Computed values

reaction Ni(acac)2(g) + 4/3 Al(CH3)3(g) → Ni(s) + 4/3 Al(acac)(CH3)2(g) + 2/3 CH3C(CH2)OH(g) + 7/6 C2H4(g) + 1/3 CO2(g), acac: acetylacetonate
functional: RPBE//rev-vdW-DF2
remark: this method missed its lab check, putting depositions too far uphill
electronic energy change of the reaction, ΔE: -1.96 eV
Gibbs free energy change at 200 °C for gaseous reactants and products each at 1 bar: -2.72 eV
Gibbs free energy change at 300 °C for gaseous reactants and products each at 1 bar: -2.88 eV
Gibbs free energy change at 400 °C for gaseous reactants and products each at 1 bar: -3.03 eV